Simulation summary

Crystal & Symmetry & System & Method & Remark & Result \\
\hline
gas-phase silylation Co(tmeda)Cl2 + SiH4 → Co(tmeda)(SiH3)Cl + HCl & - & tmeda: tetramethylethylenediamine & ωB97X-D3(BJ) & - & entropy of reaction at 298 K and 1 bar 13.8 J/(mol K); zero-point energy correction to the reaction enthalpy -5.0 kJ/mol \\
monoclinic HfO2 & P21/c & Ag on Hf's site, net spin 1 μB at charge 0 and 0 μB at charge -1 & DD-r²SCAN & one charge is never the lowest (negative U); such barriers missed their lab check, and real ones can be far lower & Eb (Marcus), electron capture, q = 0 2.29 eV \\
gas-phase dissociative ionization e⁻ + WF5(NEtMe) → WF5⁺ + NEtMe + 2 e⁻ & - & - & r²SCAN-D4//ωB97X-D3(BJ) & not checked against measurements & thermodynamic threshold energy at 0 K 11.95 eV \\
an isolated pair of neutral Zn and Ga atoms & - & lowest electronic state found, the interaction energy over the bare nuclei's repulsion & scalar-relativistic r²SCAN & not checked against measurements & screening function at an interatomic distance of 0.6 Å 0.0362; screening function at an interatomic distance of 0.7 Å 0.0245; screening function at an interatomic distance of 0.8 Å 0.0168; screening function at an interatomic distance of 0.9 Å 0.0114; screening function at an interatomic distance of 1 Å 0.00755; screening function at an interatomic distance of 1.1 Å 0.00506 \\